Computed values

| compound | symmetry | observed | functional | formation energy per atom [eV atom⁻¹] |
|---|---|---|---|---|
| Rh7Ir2 | P-31m | - | vdW-DF-cx | -0.01 |
| 6H-Ba3O9SrTa2 | - | - | DFT (r2SCAN) | -3.28 |
| Fe2Pt5 | C2/c | - | DFT (r2SCAN) | -0.24 |
| Al3Ge2Lu3Pt | P-62m, hexagonal | - | r²SCAN+rVV10 | -0.95 |
| Ba4Bi2O | I4mm, tetragonal | - | DFT (r2SCAN) | -1.71 |
| B2Ca2MgO6 | C2/m, monoclinic | - | DFT (r2SCAN) | -3.05 |
| BaGaPd | Pnma, orthorhombic | - | DFT (r2SCAN) | -0.61 |
| Sc3SnO | P4/mbm | - | r²SCAN+rVV10 | -1.68 |
| Ca3Cr2O7 | Cmc21 | - | r²SCAN+U | -2.75 |
| Fe4Mn3O24V6 | P-1, triclinic | - | r²SCAN+U+rVV10 | -2.14 |
| SiW2 | Fddd, orthorhombic | - | DFT (r2SCAN) | -0.16 |
| Ca4Fe3MnO10 | P21/c, monoclinic | - | r²SCAN+U | -2.50 |
| Au2Ba | P6/mmm, hexagonal | - | DFT (r2SCAN) | -0.82 |
| B2O5Th | C2/c, monoclinic | - | DFT (r2SCAN) | -3.18 |
| beta-HNSr | - | - | optB86b-vdW | -0.81 |
| GeS | Cmcm | GeS (Pnma): formation enthalpy = -69 kJ/mol (298 K) | r²SCAN+rVV10 | -0.21 |